Computed values

reaction Ru(PhEt)(chd)* → Ru(PhEt)* + chd* on Ru(0001) precovered with 1.3 PhEt per nm², 1.59 nm² cell, PhEt: ethylbenzene, chd: 1,3-cyclohexadiene / harmonic transition-state theory on optB88-vdW//rev-vdW-DF2 (remark: the same calculation in rev-vdW-DF2 missed its lab check on clean surfaces' barriers; the path may rise further; any barrier to entering the layer is left out; only an estimate, as no saddle converged; may be too fast, as any rise to the separated fragments isn't counted) / log10 of the reaction probability per collision from the gas (300 °C, if the layer doesn't block it): -1.0
NH3(ads) → NH2(ads) + H(ads) on Mo(110) at a (CH3)3CN precoverage of 1.7 nm⁻², 1.75 nm² cell / harmonic transition-state theory on rev-vdW-DF2 (remark: this method missed its lab check on clean surfaces' barriers; any barrier to entering the layer is left out) / log10 of the reaction probability per collision from the gas (300 °C, if the layer doesn't block it): -0.1
C2H4(ads) → CH2CH(ads) + H(ads) on Rh(111) at a CH precoverage of 4.0 nm⁻², 1.01 nm² cell / harmonic transition-state theory on rev-vdW-DF2 (remark: this method missed its lab check on clean surfaces' barriers; any barrier to entering the layer is left out) / log10 of the reaction probability per collision from the gas (300 °C, if the layer doesn't block it): 0.0